Simulation summary

[transition-state theory on HSE06-D3(BJ)//r2SCAN+rVV10] amorphous SiO2 surface with an OH density of 4.1 nm⁻², reaction O-[C3H9Si]* + CoCp2 → O-Co(C5H5)* + [C3H9Si]C5H5 (CoCp2 = bis(cyclopentadienyl)cobalt) at a full inhibitor layer of (dimethylamino)trimethylsilane (bound by SiMe3(NMe2) + H* → SiC3H9* + C2H7N; 2.8 per nm²), supercell area 1.45 nm², p_gas = 10 Pa (remark: not checked against measurements; from a constrained structure, not a true saddle; one patch of a glass that a learned potential made; the slab has a lower form; with estimated vibrations): common logarithm of the forward reaction rate coefficient (per second, from the adsorbed state) at 250 °C = -25.3
[transition-state theory on rev-vdW-DF2//r2SCAN+rVV10] pristine TiN(100), reaction Hf(NEtMe)4 → C12H31HfN4* + H* (by C-H scission, with the H going to the surface's N; Hf(NEtMe)4 = tetrakis(ethylmethylamido)hafnium), supercell area 1.16 nm², p_gas = 10 Pa (remark: this method missed its lab check on sticking probabilities; crowded by its periodic images; with estimated vibrations): common logarithm of the forward reaction rate coefficient (per second, from the adsorbed state) at 250 °C = 2.1
[transition-state theory on optB88-vdW//r2SCAN+rVV10] monoclinic ZrO2(-111), hydroxylated (4.5 bridging OH per nm²), reaction MoO2Br2 → MoO2Br* + Br*, supercell area 1.33 nm², p_gas = 10 Pa (remark: r2SCAN+rVV10 missed its lab check on sticking probabilities; an approximate top, which may be no true saddle; an unconfirmed saddle; includes a rearrangement of the surface; the adsorbed molecule has a nearly broken bond; with estimated vibrations): common logarithm of the forward reaction rate coefficient (per second, from the adsorbed state) at 250 °C = 11.7
[transition-state theory on rev-vdW-DF2//r2SCAN+rVV10] β-Si3N4(0001) surface with OH and NH densities of 6.0 and 6.0 nm⁻², respectively, reaction O-[C3H9Si]* + MoCl5 → O-MoCl4* + [C3H9Si]Cl at a full inhibitor layer of (dimethylamino)trimethylsilane (bound by SiMe3(NMe2) + H* → SiC3H9* + C2H7N; 2.0 per nm²), supercell area 1.50 nm², p_gas = 10 Pa (remark: not checked against measurements; from a constrained structure, not a true saddle; the slab has a lower form; with estimated vibrations): common logarithm of the forward reaction rate coefficient (per second, from the adsorbed state) at 400 °C = -2.8
[transition-state theory on rev-vdW-DF2//r2SCAN+rVV10] clean tungsten (110) surface, reaction HfCp(NMe2)3 → Hf(C5H5)(NMe2)2* + NMe2* (HfCp(NMe2)3 = (cyclopentadienyl)tris(dimethylamido)hafnium) at a full inhibitor layer of diethyl sulfide (bound by Et2S → C2H5S* + C2H5*; 2.7 per nm²), supercell area 1.48 nm², p_gas = 10 Pa (remark: not checked against measurements; from a constrained structure, not a true saddle; the inhibitors move aside, over an unknown barrier; with estimated vibrations): common logarithm of the forward reaction rate coefficient (per second, from the adsorbed state) at 250 °C = -16.9
[transition-state theory on rev-vdW-DF2//r2SCAN+rVV10] clean molybdenum (110) surface, reaction Hf(NMe2)4 → Hf(NMe2)3* + NMe2* (Hf(NMe2)4 = tetrakis(dimethylamido)hafnium) at a full inhibitor layer of butanethiol (bound by BuSH → C4H9S* + ½ H2; 5.9 per nm²), less one molecule per cell,, supercell area 1.54 nm², p_gas = 10 Pa (remark: not checked against measurements; a surface atom is drawn up, over an unknown barrier; from a constrained structure, not a true saddle; with estimated vibrations): common logarithm of the forward reaction rate coefficient (per second, from the adsorbed state) at 250 °C = -52.0
[transition-state theory on HSE06-D3(BJ)//r2SCAN+rVV10] amorphous Al2O3 surface with an OH density of 7.2 nm⁻², reaction Mo(CO)6 → Mo(CO)5* + CO at a full inhibitor layer of benzenethiol (bound by PhSH + OH* → C6H5S* + H2O; 2.7 per nm²), less one molecule per cell,, supercell area 1.11 nm², p_gas = 10 Pa (remark: not checked against measurements; one patch of a glass that a learned potential made; the slab has a lower form; with estimated vibrations): common logarithm of the forward reaction rate coefficient (per second, from the adsorbed state) at 250 °C = -2.8
[transition-state theory on HSE06-D3(BJ)//r2SCAN+rVV10] amorphous HfO2 with 6.7 OH per nm², reaction O-H* + HfCp2Cl2 → O-Hf(C5H5)Cl2* + CpH (HfCp2Cl2 = dichlorobis(cyclopentadienyl)hafnium) at a full inhibitor layer of (dimethylamino)trimethylsilane (bound by SiMe3(NMe2) + H* → SiC3H9* + C2H7N; 2.5 per nm²), less one molecule per cell,, 1.19 nm² cell, gas at 10 Pa (remark: not checked against measurements; from a constrained structure, not a true saddle; one patch of a glass that a learned potential made; with estimated vibrations): common logarithm of the forward reaction rate coefficient (per second, from the adsorbed state) at 250 °C = -13.1
[transition-state theory on optB88-vdW//r2SCAN+rVV10] amorphous TiO2 surface with an OH density of 4.1 nm⁻², reaction C4H12NSi* + H2 → C4H13NSi + H* at a full inhibitor layer of bis(dimethylamino)dimethylsilane (bound by SiMe2(NMe2)2 + H* → SiC4H12N* + C2H7N; 2.0 per nm²), supercell area 1.46 nm², p_gas = 10 Pa (remark: r2SCAN+rVV10 missed its lab check on layers' densities and losses; one patch of a glass that a learned potential made; the saddle covers only part of the step; with estimated vibrations): common logarithm of the forward reaction rate coefficient (per second, from the adsorbed state) at 250 °C = -10.0
[transition-state theory on optB88-vdW//r2SCAN+rVV10] Cu2O(100) with bridging OH at an areal density of 5.6/nm², standing in for copper's native oxide, reaction O-[C4H12NSi]* + Hf(NMe2)4 → O-Hf(NMe2)3* + [C4H12NSi]NMe2 (Hf(NMe2)4 = tetrakis(dimethylamido)hafnium) at a full inhibitor layer of bis(dimethylamino)dimethylsilane (bound by SiMe2(NMe2)2 + H* → SiC4H12N* + C2H7N; 1.4 per nm²), supercell area 1.43 nm², p_gas = 10 Pa (remark: not checked against measurements; a higher saddle may lie on the way; an unconfirmed saddle; other bonds change too; with estimated vibrations): common logarithm of the forward reaction rate coefficient (per second, from the adsorbed state) at 250 °C = -6.9
[transition-state theory on optB88-vdW//r2SCAN+rVV10] clean copper (111) surface, reaction Ru(EtCp)2 → Ru(EtCp)* + EtCp* (Ru(EtCp)2 = bis(ethylcyclopentadienyl)ruthenium) at a full inhibitor layer of iodoethane (bound by EtI → C2H5* + I*; 2.7 per nm²), less one molecule per cell,, supercell area 1.48 nm², p_gas = 10 Pa (remark: not checked against measurements; an unconfirmed saddle; the inhibitors move aside, over an unknown barrier; with estimated vibrations): common logarithm of the forward reaction rate coefficient (per second, from the adsorbed state) at 250 °C = -7.7
[transition-state theory on rev-vdW-DF2//r2SCAN+rVV10] clean ruthenium (0001) surface, reaction BuNH2 → C4H10N* + H* (by N-H scission; BuNH2 = butylamine), supercell area 1.01 nm², p_gas = 10 Pa (remark: this method missed its lab check on sticking probabilities; with estimated vibrations): common logarithm of the forward reaction rate coefficient (per second, from the adsorbed state) at 250 °C = 2.6
[transition-state theory on rev-vdW-DF2//r2SCAN+rVV10] clean cobalt (0001) surface, reaction [C2H3O2]* + Hf(NMe2)4 → NMe2* + [C2H3O2]Hf(NMe2)3* (Hf(NMe2)4 = tetrakis(dimethylamido)hafnium) at a full inhibitor layer of acetic acid (bound by AcOH → C2H3O2* + ½ H2; 6.8 per nm²), less one molecule per cell,, supercell area 1.47 nm², p_gas = 10 Pa (remark: not checked against measurements; an upper limit; from a constrained structure, not a true saddle; the true top may be higher; with estimated vibrations): common logarithm of the forward reaction rate coefficient (per second, from the adsorbed state) at 250 °C = -11.5
[transition-state theory on optB88-vdW//r2SCAN+rVV10] amorphous WO3 with 4.1 OH per nm² (a model of tungsten's native oxide), reaction O-[C5H13O2Si]* + Hf(NMe2)4 → O-Hf(NMe2)3* + [C5H13O2Si]NMe2 (Hf(NMe2)4 = tetrakis(dimethylamido)hafnium) at a full inhibitor layer of trimethoxy(propyl)silane (bound by Si(nPr)(OMe)3 + H* → SiC5H13O2* + CH4O; 2.0 per nm²), 1.46 nm² cell, gas at 10 Pa (remark: not checked against measurements; from a constrained structure, not a true saddle; its electronic state is in doubt; one patch of a glass that a learned potential made; with estimated vibrations): common logarithm of the forward reaction rate coefficient (per second, from the adsorbed state) at 250 °C = -8.4
[transition-state theory on rev-vdW-DF2//r2SCAN+rVV10] AlN(0001) with three NH2 and one NH3 per four surface Al atoms, reaction N-H* + MoCp2H2 → N-MoH(C5H5)2* + H2 (MoCp2H2 = bis(cyclopentadienyl)dihydridomolybdenum), supercell area 1.00 nm², p_gas = 10 Pa (remark: this method missed its lab check on sticking probabilities; a higher saddle may lie on the way; an upper limit; the polar slab has an unscreened field; with estimated vibrations): common logarithm of the forward reaction rate coefficient (per second, from the adsorbed state) at 250 °C = -20.8
[transition-state theory on HSE06-D3(BJ)//r2SCAN+rVV10] native oxide of molybdenum, modeled as amorphous MoO3 with 4.1 OH per nm², reaction Hf(NMe2)4 → Hf(NMe2)3* + NMe2* (Hf(NMe2)4 = tetrakis(dimethylamido)hafnium) at a full inhibitor layer of ethanol (bound by EtOH + OH* → C2H5O* + H2O; 3.4 per nm²), less one molecule per cell,, supercell area 1.46 nm², p_gas = 10 Pa (remark: not checked against measurements; a structure isn't fully relaxed; from a constrained structure, not a true saddle; one patch of a glass that a learned potential made; with estimated vibrations): common logarithm of the forward reaction rate coefficient (per second, from the adsorbed state) at 250 °C = 3.5
[transition-state theory on optB88-vdW//r2SCAN+rVV10] dimerized (100) face of Si0.5Ge0.5 (2×1 reconstruction, every dimer atom singly H-terminated), reaction Ge-H* + SiH2Cl2 → Ge-SiH2Cl* + HCl, supercell area 1.22 nm², p_gas = 10 Pa (remark: r2SCAN+rVV10 missed its lab check on sticking probabilities; one random arrangement of the alloy; with estimated vibrations): common logarithm of the forward reaction rate coefficient (per second, from the adsorbed state) at 250 °C = -2.5